DFT results

With HSE06, we obtain for H_i near the a-HfO2/a-In2O3 interface (5.4 Å into the amorphous HfO2 from interface 2, bonded to 1 O at charge +1, bonded to 2 Hf at charge -1) (remark: one site in one model; one charge is only metastable; this method missed its lab check) an ε(+1/0) − E_VBM, a-In2O3 of 5.58 eV, a trap depth below the conduction band of amorphous In2O3, +1/0 transition of -3.55 eV, an ε(+1/0) − E_VBM, a-HfO2 of 5.62 eV, a trap depth below the conduction band of amorphous HfO2, +1/0 transition of -0.06 eV, an ε(+1/-1) − E_VBM, a-In2O3 of 3.45 eV and a trap depth below the conduction band of amorphous In2O3, +1/-1 transition of -1.41 eV.